Simulation summary

According to r2SCAN meta-GGA, AlZn₅SeTe₅ (Aem2) (intermediate defect pair) (remark: doubtful) has an E_int of the pair (< 0 for attraction) of 0.048 eV.
At the HSE06 hybrid DFT level, an Al_Si center (5-fold site) in CaZrFe₄Si₄ (P4/mmm) (substitution level 1/16) (remark: doubtful) shows a total spin magnetic moment of the cell of 19.56 μ_B.
At the BEEF-vdW level, a P_Si center (site 1 of 5) in Ti₃Si₅C₈ (P3m1) (20% P-doped) shows a calculated gap between the highest occupied and lowest unoccupied levels of 0.000 eV.
At the r2SCAN meta-GGA level, Fe₆Co₂N (I4/mmm) shows a mean atomic volume of 11 Å^3/atom.
According to GGA-PBEsol, a neutral V_Cu center in TaNi₄Cu (F-43m) (24 atoms per supercell) has a DOS within ~0.4 eV of EF of 0.730 states/eV per atom.
According to HSE06 hybrid DFT, a neutral V_Zn center (site 2 of 4) in YSc₃Zn₈ (P3m1) (36 atoms per supercell) has a DOS within ~0.4 eV of EF of 0.564 states/eV per atom.
According to GGA-PBEsol, a neutral Al-on-Mg antisite (next to 1 Al, 3 Mg and 12 Zn) in Mg3Zn8Al (Cm) (36-atom cell) has a DOS within ~0.4 eV of EF of 0.299 states/eV per atom.
According to r2SCAN meta-GGA, a neutral Ga_Ag center in AgGa₆Sn (P4/mmm) (32-atom host supercell, chemical potentials taken from the elemental phases) (remark: doubtful) has a formation energy of -0.1 eV.
At the GLLB-SC level, WSTe (P6₃mc) shows a calculated band gap of 1.0 eV.
At the BEEF-vdW level, Pb substituting for Al (next to 6 Al, 2 Pt and 6 Rh) in Rh5PtAl6 (C2/m) (1 in 18) shows a substitutional energy of 3.8 eV.
According to HSE06 hybrid DFT, Mg₂MoWSe₈ (P2) (remark: doubtful: it includes the strain energy of another functional's geometry) has a MgMoSe₄–MgWSe₄ mixing energy (P2/c endmembers as reference) of -0.039 meV/atom.
At the r2SCAN meta-GGA level, a neutral Zn vacancy (site 1 of 4) in CaSc2Zn9 (C2/m) (36-atom cell, from the pure elements) shows a formation energy of 1.8 eV.